Computed values

crystal & system & theory & remark & net Si growth per cycle at 100 °C [atoms/nm²] & net Ti growth per cycle at 100 °C [atoms/nm²] & net Si growth per cycle at 200 °C [atoms/nm²] & net Ti growth per cycle at 200 °C [atoms/nm²] & net Si growth per cycle at 300 °C [atoms/nm²] & net Ti growth per cycle at 300 °C [atoms/nm²] \\
\hline
thermal ALD of TiSi2 on the Si-terminated (021) surface of C49-phase TiSi2 (axes a < c < b), TiI4 then Si2Cl6 then H2 & doses: 10 Pa for 2 s then 100 Pa for 10 s then 100 Pa for 10 s, with 5 s purges & a mean-field microkinetic model on optB88-vdW//rev-vdW-DF2 (worse than guessing on published processes) & this model missed its lab check; no growth of TiSi2; that may be false, as this functional puts deposition too far uphill & 0.00 & 0.00 & 0.00 & 0.00 & 0.0063 & 0.0068 \\